compound; system; theory; remark; ΔG of the reactant complex vs. separated reactants (25 °C) [kJ/mol]; activation free energy from the separated reactants to the first transition state (Si–O bond formation) at 25 °C [kJ/mol]; ΔG(INT) vs. separated reactants (adduct, 25 °C) [kJ/mol]; ΔG(isolated reactants → transition state 2) for cleavage of the Si–O bond at 25 °C [kJ/mol]; ΔGPC relative to isolated reactants (T = 25 °C) [kJ/mol]
the aqueous cleavage of the Si-O bond of Si(CH=CH2)(CH3)2-OSiH3 (a cluster model of a silylated oxide or low-k film) by OH⁻; 3 further explicit waters, etchant at 1 mol/L, associative path; ωB97M-V/C-PCM//B3LYP-D4; this method missed its lab check; 45.8; 63.8; 55.5; 62.2; 1.6